{"formula": "PbCdOCl₂", "sg": "P2₁/c, #14", "case": "(001) slab, film thickness 8.9 Å", "xc": "HSE06 hybrid DFT", "calculated smallest direct gap [eV]": 3.685}
{"formula": "Sr4CaTe5", "sg": "I4/mmm", "case": "(110) surface, 9.8 Å film", "xc": "HSE06 hybrid DFT", "calculated smallest direct gap [eV]": 2.659}
{"formula": "InNbO₄", "sg": "C2/m, #12", "case": "(110) slab, film thickness 11.1 Å", "xc": "r2SCAN meta-GGA", "calculated smallest direct gap [eV]": 3.907}
{"formula": "LaCoC", "sg": "P21/c", "xc": "HSE06 hybrid DFT", "remark": "doubtful", "calculated smallest direct gap [eV]": 0.505}